Computed values

ωB97M-V//ωB97X-D3(BJ) run on gaseous ReO2, name: rhenium dioxide (remark: the doublet is spin-contaminated, so the true gap may differ much) finished: doublet–quartet electronic energy gap (ED − EQ) = 0.24 eV
PBE0-D3(BJ)//ωB97X-D3(BJ) run on gaseous RuCl2(OH), name: dichloro(hydroxo)ruthenium (remark: a ground state's spin is unsure) finished: doublet–quartet electronic energy gap (ED − EQ) = 0.19 eV
r²SCAN-D4//ωB97X-D3(BJ) run on gaseous TiH, name: titanium monohydride (remark: the doublet is spin-contaminated, so the true gap may differ much) finished: doublet–quartet electronic energy gap (ED − EQ) = 0.59 eV
ωB97M-V//ωB97X-D3(BJ) run on gaseous WO(NH2), name: amidooxotungsten (remark: the doublet is spin-contaminated, so the true gap may differ much) finished: doublet–quartet electronic energy gap (ED − EQ) = 0.26 eV
B2GP-PLYP-D3(BJ)//ωB97X-D3(BJ) run on gaseous Co(MeCp)H, name: hydrido(methylcyclopentadienyl)cobalt (remark: the doublet is spin-contaminated, so the true gap may differ much) finished: doublet–quartet electronic energy gap (ED − EQ) = 0.81 eV
PBE0-D3(BJ)//ωB97X-D3(BJ) run on gaseous NiClBr⁺, quartet, cation of: bromochloronickel (remark: the doublet is spin-contaminated, so the true gap may differ much; a ground state's spin is unsure) finished: doublet–quartet electronic energy gap (ED − EQ) = 0.11 eV
B2GP-PLYP-D3(BJ)//ωB97X-D3(BJ) run on gaseous WCl2Br2⁻, quartet, anion of: dibromodichlorotungsten (remark: the doublet is spin-contaminated, so the true gap may differ much) finished: doublet–quartet electronic energy gap (ED − EQ) = 0.32 eV
B2GP-PLYP-D3(BJ)//ωB97X-D3(BJ) run on gaseous VO(NH2)⁻, quartet, anion of: amidooxovanadium (remark: the doublet is spin-contaminated, so the true gap may differ much) finished: doublet–quartet electronic energy gap (ED − EQ) = 0.41 eV
r²SCAN-D4//ωB97X-D3(BJ) run on gaseous Co(MeCp)⁺, quartet, cation of: (methylcyclopentadienyl)cobalt (remark: the doublet is spin-contaminated, so the true gap may differ much) finished: doublet–quartet electronic energy gap (ED − EQ) = 0.20 eV
r²SCAN-D4//ωB97X-D3(BJ) run on gaseous MoO(acac)2⁻, quartet, anion of: bis(acetylacetonato)oxomolybdenum (remark: a ground state's spin is unsure) finished: doublet–quartet electronic energy gap (ED − EQ) = 0.45 eV
ωB97M-V//ωB97X-D3(BJ) run on gaseous IrF3⁻, quartet, anion of: iridium trifluoride (remark: a ground state's spin is unsure) finished: doublet–quartet electronic energy gap (ED − EQ) = 0.04 eV
B2GP-PLYP-D3(BJ)//ωB97X-D3(BJ) run on gaseous PtF4⁺, quartet, cation of: platinum tetrafluoride (remark: the doublet is spin-contaminated, so the true gap may differ much) finished: doublet–quartet electronic energy gap (ED − EQ) = 0.40 eV
PBE0-D3(BJ)//ωB97X-D3(BJ) run on gaseous ZrCpH⁻, quartet, anion of: (cyclopentadienyl)hydridozirconium (remark: the doublet is spin-contaminated, so the true gap may differ much; a ground state's spin is unsure) finished: doublet–quartet electronic energy gap (ED − EQ) = 0.21 eV
ωB97M-V//ωB97X-D3(BJ) run on gaseous NiO2⁻, quartet, anion of: nickel dioxide (remark: the doublet is spin-contaminated, so the true gap may differ much; a ground state's spin is unsure) finished: doublet–quartet electronic energy gap (ED − EQ) = -0.01 eV
B2GP-PLYP-D3(BJ)//ωB97X-D3(BJ) run on gaseous FeF2(CO)2⁻, quartet, anion of: dicarbonyldifluoroiron (remark: a ground state's spin is unsure) finished: doublet–quartet electronic energy gap (ED − EQ) = 0.34 eV
ωB97M-V//ωB97X-D3(BJ) run on gaseous RuH2⁺, quartet, rearranged, cation of: ruthenium dihydride (remark: the doublet is spin-contaminated, so the true gap may differ much) finished: doublet–quartet electronic energy gap (ED − EQ) = 0.52 eV
r²SCAN-D4//ωB97X-D3(BJ) run on gaseous PtS2⁺, quartet, rearranged, cation of: platinum disulfide (remark: the doublet is spin-contaminated, so the true gap may differ much; a ground state's spin is unsure) finished: doublet–quartet electronic energy gap (ED − EQ) = -0.34 eV
r²SCAN-D4//ωB97X-D3(BJ) run on gaseous Co(acac)⁻, quartet, anion of: (acetylacetonato)cobalt (remark: the doublet is spin-contaminated, so the true gap may differ much) finished: doublet–quartet electronic energy gap (ED − EQ) = 0.22 eV
PBE0-D3(BJ)//ωB97X-D3(BJ) run on gaseous WCl4⁻, quartet, anion of: tungsten tetrachloride (remark: the doublet is spin-contaminated, so the true gap may differ much) finished: doublet–quartet electronic energy gap (ED − EQ) = 0.33 eV
PBE0-D3(BJ)//ωB97X-D3(BJ) run on gaseous NiOCl, name: chlorooxonickel (remark: the doublet is spin-contaminated, so the true gap may differ much) finished: doublet–quartet electronic energy gap (ED − EQ) = 0.32 eV
r²SCAN-D4//ωB97X-D3(BJ) run on gaseous TiEtCl⁻, quartet, rearranged, anion of: chloro(ethyl)titanium (remark: the doublet is spin-contaminated, so the true gap may differ much; a ground state's spin is unsure) finished: doublet–quartet electronic energy gap (ED − EQ) = 0.15 eV
B2GP-PLYP-D3(BJ)//ωB97X-D3(BJ) run on gaseous VO, name: vanadium monoxide (remark: the doublet is spin-contaminated, so the true gap may differ much) finished: doublet–quartet electronic energy gap (ED − EQ) = 0.45 eV
ωB97M-V//ωB97X-D3(BJ) run on gaseous MoOS⁻, quartet, anion of: oxosulfidomolybdenum (remark: the doublet is spin-contaminated, so the true gap may differ much) finished: doublet–quartet electronic energy gap (ED − EQ) = 0.50 eV
r²SCAN-D4//ωB97X-D3(BJ) run on gaseous CoOCl2, name: dichlorooxocobalt (remark: the doublet is spin-contaminated, so the true gap may differ much) finished: doublet–quartet electronic energy gap (ED − EQ) = 0.75 eV